Simulation summary

Q: What does PET-OMat-S (machine-learned potential) give for tetragonal BiHf2Sc2Sb in I4mm, tetragonal?
A: The bulk modulus K is 82 GPa.